Simulation summary

* Si(100)-(2×1):H,OH with one of each on every dimer and all OH along the same edge of the row, surface Si atom (bonded to H and 2 Si, and to O of the adsorbate; 1.4 Å below the adsorbate-free surface's top heavy atom) beside reacted SOCl2 (split into Cl2S (with no bond to the surface) and O (on Si)), coverage 0.85 × 10¹⁴ cm⁻²: HSE06 ΔSCF on r2SCAN+rVV10 geometries (remark: its lab check passed, but had no case like this; the surface is metastable, as it has a lower form; other products may be lower) BE(Si 2p3/2) relative to E_vac of the surface prior to adsorption (single-line experimental calibration) 104.83 eV, Si 2p3/2 BE shift from the substrate signal 1.15 eV